Calculated properties

r2SCAN on r2SCAN+rVV10 geometries predicts that a surface Mo atom (bonded to H and 10 Mo; level with the adsorbate-free surface's top heavy atom; one of 4 alike) beside reacted C2H4 (split into C2H2 (on Mo) and 2 × H (on Mo)) on bare Mo(110) surface (0.89 nm⁻² coverage) (remark: other products may be lower) has a ground-state Bader charge of Mo of 0.11 e and a Bader charge of Mo with the core hole (hole charge included) of -0.32 e.